Computed values

crystal; symmetry; case; theory; remark; result
ordered Ta0.25Nb0.75S2; R3m; -; LDA; doubtful: it includes the strain energy of another functional's geometry; formation energy -1.23 eV/atom
Pb3CdS4; Pmmm; -1% biaxial strain in the (001) plane; SevenNet-0 (machine-learned potential); -; volume 25.2 Å³/atom
HfTi2N3; I4/mmm; -1.2% (100) biaxial strain; SevenNet-0 (machine-learned potential); -; volume 10.3 Å³/atom
ordered LuIn0.5Ga0.5O3; P-3m1; -; MACE-MPA-0 (machine-learned potential); -; volume 13.6 Å³/atom
LaGe2TaO8; I-4m2; -; PBE; -; static dielectric constant 19.7
PbZrSe3; R3m; -; LDA; -; theoretical band gap 0.00 eV
rutile TiO2; P42/mnm; -; r2SCAN; doubtful; lowest optical phonon at the zone centre (negative if imaginary) 77.01 cm⁻¹
TiVCu2; Pmm2; -; LDA; doubtful: it includes the strain energy of another functional's geometry; formation energy 0.16 eV/atom
nevskite (BiSe); P-3m1; +1% biaxial strain in the (0001) plane, other dimensions held; GFN1-xTB (tight binding); -; "energy relative to the unstrained cell 2.273 meV/atom; mean in-plane stress, positive in tension 1.303 GPa"
CaCoNiBi2; I-4m2; -; AM05; -; net magnetic moment 0.19 μB/atom
ordered Ba0.5Sr0.5Hf0.5Zr0.5O3; Pmmm; -; PBEsol; -; mean electron effective mass 0.47 m_e
CaAgO2; Cmme; -; r2SCAN+rVV10; doubtful: it includes the strain energy of another functional's geometry; formation energy -1.82 eV/atom